First-principles data

According to optB88-vdW//r²SCAN+rVV10, the reaction HfCl4 → HfCl3* + Cl* at a full inhibitor layer of isopropanol (bound by iPrOH → C3H7O* + ½ H2; 3.8 per nm²), less one molecule per cell, on bare Ru(0001) slab (1.57 nm² cell) (remark: not checked against measurements; the inhibitors move aside, over an unknown barrier) has an E(adsorbed products) − E(separated reactants) of -1.82 eV.
According to r²SCAN+rVV10//rev-vdW-DF2, the reaction Zn(C2H5)F* → Zn(C2H5)* + F* on Ir(111) (remark: this method puts whole depositions too far uphill) has a surface reaction energy ΔE, each adsorbate in its own cell of 0.27 eV.
According to rev-vdW-DF2, the reaction SiH* → H* + Si* on Si-terminated CoSi2(111) (remark: not checked against measurements) has a surface reaction energy ΔE, each adsorbate in its own cell of 0.07 eV.
According to RPBE//rev-vdW-DF2, the reaction MoH2* + H* → MoH* + H2* on Si-terminated tetragonal MoSi2(112) (remark: this method puts whole depositions too far uphill) has a surface reaction energy ΔE, each adsorbate in its own cell of 0.83 eV.